{"compound": "SnGeO3", "space_group": "R-3", "method": "r2SCAN+rVV10", "maximum eigenvalue of the hole effective-mass tensor [m0]": 0.65, "vertical energy spacing from the valence band edge to the next band below [eV]": 2.45, "minimum energy separation to the next conduction band for states near the CBM [eV]": 1.14, "minimum splitting between the top two valence bands near the VBM [eV]": 2.28, "average in-plane m_h* [m0]": 0.65}
{"compound": "CdSb2S3I2", "space_group": "C2/m", "method": "r2SCAN+D4", "remark": "or more", "maximum eigenvalue of the hole effective-mass tensor [m0]": 50}
{"compound": "Sr2ThMn2As4", "space_group": "C2/m", "method": "r2SCAN", "maximum eigenvalue of the hole effective-mass tensor [m0]": 2.48, "vertical energy spacing from the valence band edge to the next band below [eV]": 0.95, "minimum energy separation to the next conduction band for states near the CBM [eV]": 0.71, "minimum splitting between the top two valence bands near the VBM [eV]": 0.40}
{"compound": "GaTeI", "space_group": "Pnnm", "method": "r2SCAN+rVV10", "maximum eigenvalue of the hole effective-mass tensor [m0]": 39.04, "vertical energy spacing from the valence band edge to the next band below [eV]": 0.01, "minimum energy separation to the next conduction band for states near the CBM [eV]": 0.00, "minimum splitting between the top two valence bands near the VBM [eV]": 0.00, "average in-plane electron effective mass [m0]": 0.31}
{"compound": "Fe2KAsSe", "space_group": "Amm2", "method": "r2SCAN", "maximum eigenvalue of the hole effective-mass tensor [m0]": 36.86, "vertical energy spacing from the valence band edge to the next band below [eV]": 0.02, "minimum energy separation to the next conduction band for states near the CBM [eV]": 0.11, "minimum splitting between the top two valence bands near the VBM [eV]": 0.00}
{"compound": "chalcopyrite FeAgSe2", "method": "r2SCAN", "maximum eigenvalue of the hole effective-mass tensor [m0]": 1.00, "vertical energy spacing from the valence band edge to the next band below [eV]": 0.15, "minimum energy separation to the next conduction band for states near the CBM [eV]": 0.07, "minimum splitting between the top two valence bands near the VBM [eV]": 0.06}
{"compound": "scotlandite (PbSO3)", "method": "r2SCAN", "maximum eigenvalue of the hole effective-mass tensor [m0]": 5.119, "vertical energy spacing from the valence band edge to the next band below [eV]": 0.44, "heavier-carrier mean m* [m0]": 1.93, "heavier-to-lighter carrier mean effective mass ratio": 2.54}
{"compound": "kesterite ZnCu2GeSe4", "method": "r2SCAN", "maximum eigenvalue of the hole effective-mass tensor [m0]": 0.66, "vertical energy spacing from the valence band edge to the next band below [eV]": 0.08, "minimum energy separation to the next conduction band for states near the CBM [eV]": 1.53, "minimum splitting between the top two valence bands near the VBM [eV]": 0.00, "heavier-carrier mean m* [m0]": 0.61}
{"compound": "layered Cs3Sb2I9", "method": "r2SCAN+rVV10", "maximum eigenvalue of the hole effective-mass tensor [m0]": 1.54, "vertical energy spacing from the valence band edge to the next band below [eV]": 0.74, "minimum energy separation to the next conduction band for states near the CBM [eV]": 0.67, "minimum splitting between the top two valence bands near the VBM [eV]": 0.50, "max(m_e*, m_h*) over all directions [m0]": 1.54, "greater of the density-of-states masses m_de and m_dh [m0]": 2.43}
{"compound": "CaPbBr4", "space_group": "Fdd2", "method": "r2SCAN", "maximum eigenvalue of the hole effective-mass tensor [m0]": 6.46, "valence-band DOS effective mass [m0]": 7.42, "vertical energy spacing from the valence band edge to the next band below [eV]": 0.18, "minimum splitting between the top two valence bands near the VBM [eV]": 0.00}
{"compound": "LiSr2BeB3O8", "space_group": "P2_1/c", "method": "r2SCAN", "maximum eigenvalue of the hole effective-mass tensor [m0]": 45.18, "vertical energy spacing from the valence band edge to the next band below [eV]": 0.01, "minimum energy separation to the next conduction band for states near the CBM [eV]": 0.86, "minimum splitting between the top two valence bands near the VBM [eV]": 0.00, "energy separation between the CBM and the opposite-spin conduction band edge [eV]": 0.00, "splitting between the spin-up and spin-down valence band maxima [eV]": 0.00}
{"compound": "BeTe", "space_group": "F-43m", "method": "r2SCAN", "maximum eigenvalue of the hole effective-mass tensor [m0]": 0.407, "vertical energy spacing from the valence band edge to the next band below [eV]": 0.00, "N_v*K* (electrons)": 4.7}
{"compound": "NbSbO4Cl2", "space_group": "Pm", "method": "r2SCAN+rVV10", "remark": "or more", "maximum eigenvalue of the hole effective-mass tensor [m0]": 50}
{"compound": "ThLi2N2", "space_group": "P-3", "method": "r2SCAN", "maximum eigenvalue of the hole effective-mass tensor [m0]": 1.09, "vertical energy spacing from the valence band edge to the next band below [eV]": 0.09, "minimum energy separation to the next conduction band for states near the CBM [eV]": 0.00, "minimum splitting between the top two valence bands near the VBM [eV]": 0.07, "energy separation between the CBM and the opposite-spin conduction band edge [eV]": 0.00, "splitting between the spin-up and spin-down valence band maxima [eV]": 0.00}
{"compound": "CaGeAsBr3", "space_group": "P3m1", "method": "r2SCAN+rVV10", "remark": "or more", "maximum eigenvalue of the hole effective-mass tensor [m0]": 50}
{"compound": "AlZnAsSe", "space_group": "Pmm2", "method": "r2SCAN", "maximum eigenvalue of the hole effective-mass tensor [m0]": 6.41, "valence-band DOS effective mass [m0]": 1.30, "vertical energy spacing from the valence band edge to the next band below [eV]": 0.40, "minimum splitting between the top two valence bands near the VBM [eV]": 0.32, "heavier-carrier mean m* [m0]": 0.40}
{"compound": "AlReSi", "space_group": "Imm2", "method": "r2SCAN", "maximum eigenvalue of the hole effective-mass tensor [m0]": 14.37, "valence-band DOS effective mass [m0]": 0.73, "vertical energy spacing from the valence band edge to the next band below [eV]": 0.94, "minimum splitting between the top two valence bands near the VBM [eV]": 0.66, "electron vs. hole anisotropy contrast": 15.9, "heavier-carrier mean m* [m0]": 0.56}
{"compound": "GeSiBr", "space_group": "P-3m1", "method": "r2SCAN", "maximum eigenvalue of the hole effective-mass tensor [m0]": 6.50, "vertical energy spacing from the valence band edge to the next band below [eV]": 0.00, "minimum energy separation to the next conduction band for states near the CBM [eV]": 0.24, "minimum splitting between the top two valence bands near the VBM [eV]": 0.00, "energy separation between the CBM and the opposite-spin conduction band edge [eV]": 0.00, "splitting between the spin-up and spin-down valence band maxima [eV]": 0.00}
{"compound": "chalcopyrite AlAgSe2", "method": "r2SCAN+rVV10", "maximum eigenvalue of the hole effective-mass tensor [m0]": 1.37, "vertical energy spacing from the valence band edge to the next band below [eV]": 0.28, "minimum energy separation to the next conduction band for states near the CBM [eV]": 0.94, "minimum splitting between the top two valence bands near the VBM [eV]": 0.20, "energy separation between the CBM and the opposite-spin conduction band edge [eV]": 0.00, "splitting between the spin-up and spin-down valence band maxima [eV]": 0.00}
{"compound": "SnRa2O4", "space_group": "I4/mmm", "method": "r2SCAN", "maximum eigenvalue of the hole effective-mass tensor [m0]": 2.02, "vertical energy spacing from the valence band edge to the next band below [eV]": 0.78, "minimum energy separation to the next conduction band for states near the CBM [eV]": 1.48, "minimum splitting between the top two valence bands near the VBM [eV]": 0.36, "energy separation between the CBM and the opposite-spin conduction band edge [eV]": 0.00, "splitting between the spin-up and spin-down valence band maxima [eV]": 0.00}
{"compound": "3R-ZrCl2", "method": "r2SCAN", "remark": "or more", "maximum eigenvalue of the hole effective-mass tensor [m0]": 50}
{"compound": "TaBa2SbO6", "space_group": "R3", "method": "r2SCAN", "maximum eigenvalue of the hole effective-mass tensor [m0]": 0.78, "vertical energy spacing from the valence band edge to the next band below [eV]": 2.16, "minimum energy separation to the next conduction band for states near the CBM [eV]": 0.27, "minimum splitting between the top two valence bands near the VBM [eV]": 1.88}
{"compound": "HfS2I2", "space_group": "C2/m", "method": "r2SCAN+rVV10", "maximum eigenvalue of the hole effective-mass tensor [m0]": 6.75, "vertical energy spacing from the valence band edge to the next band below [eV]": 0.21, "minimum energy separation to the next conduction band for states near the CBM [eV]": 0.74, "minimum splitting between the top two valence bands near the VBM [eV]": 0.07, "average in-plane electron effective mass [m0]": 1.83}
{"compound": "Li2SnI6", "space_group": "P-31m", "method": "r2SCAN+rVV10", "maximum eigenvalue of the hole effective-mass tensor [m0]": 2.68, "vertical energy spacing from the valence band edge to the next band below [eV]": 0.15, "minimum energy separation to the next conduction band for states near the CBM [eV]": 3.74, "minimum splitting between the top two valence bands near the VBM [eV]": 0.00, "average in-plane m_h* [m0]": 1.17}
{"compound": "Ag2Cs3Ge2Cl9", "space_group": "Cm", "method": "r2SCAN", "remark": "or more", "maximum eigenvalue of the hole effective-mass tensor [m0]": 50}
{"compound": "NaSH", "space_group": "P4mm", "method": "r2SCAN+rVV10", "maximum eigenvalue of the hole effective-mass tensor [m0]": 5.14, "vertical energy spacing from the valence band edge to the next band below [eV]": 1.75, "minimum same-k energy spacing from the lowest conduction band to the next near the conduction band minimum [eV]": 2.11, "minimum splitting between the top two valence bands near the VBM [eV]": 0.00, "energy separation between the CBM and the opposite-spin conduction band edge [eV]": 0.00, "splitting between the spin-up and spin-down valence band maxima [eV]": 0.00}
{"compound": "Tl2HfSe3", "space_group": "P21/m", "method": "r2SCAN+rVV10", "maximum eigenvalue of the hole effective-mass tensor [m0]": 0.95, "vertical energy spacing from the valence band edge to the next band below [eV]": 0.79, "minimum energy separation to the next conduction band for states near the CBM [eV]": 0.00, "minimum splitting between the top two valence bands near the VBM [eV]": 0.62, "energy separation between the CBM and the opposite-spin conduction band edge [eV]": 0.00, "splitting between the spin-up and spin-down valence band maxima [eV]": 0.00}
{"compound": "BaGeN2", "space_group": "Cmce", "method": "r2SCAN", "maximum eigenvalue of the hole effective-mass tensor [m0]": 19.99, "vertical energy spacing from the valence band edge to the next band below [eV]": 0.24, "minimum same-k energy spacing from the lowest conduction band to the next near the conduction band minimum [eV]": 0.49, "minimum splitting between the top two valence bands near the VBM [eV]": 0.09, "energy separation between the CBM and the opposite-spin conduction band edge [eV]": 0.00, "splitting between the spin-up and spin-down valence band maxima [eV]": 0.00}
{"compound": "SnCsI3", "space_group": "Cmmm", "method": "r2SCAN", "maximum eigenvalue of the hole effective-mass tensor [m0]": 0.534, "vertical energy spacing from the valence band edge to the next band below [eV]": 0.67}
{"compound": "AgI", "space_group": "Cmcm", "method": "r2SCAN+rVV10", "maximum eigenvalue of the hole effective-mass tensor [m0]": 18.65, "vertical energy spacing from the valence band edge to the next band below [eV]": 0.30, "minimum energy separation to the next conduction band for states near the CBM [eV]": 0.00, "minimum splitting between the top two valence bands near the VBM [eV]": 0.20}
{"compound": "orthorhombic ZnGeN2", "space_group": "Pna21", "method": "r2SCAN", "maximum eigenvalue of the hole effective-mass tensor [m0]": 2.41, "vertical energy spacing from the valence band edge to the next band below [eV]": 0.06, "minimum energy separation to the next conduction band for states near the CBM [eV]": 2.43, "minimum splitting between the top two valence bands near the VBM [eV]": 0.00}
{"compound": "TcMnTl2Cl6", "space_group": "C2/m", "method": "r2SCAN+rVV10", "maximum eigenvalue of the hole effective-mass tensor [m0]": 6.87, "vertical energy spacing from the valence band edge to the next band below [eV]": 0.19, "minimum energy separation to the next conduction band for states near the CBM [eV]": 0.15, "minimum splitting between the top two valence bands near the VBM [eV]": 0.06}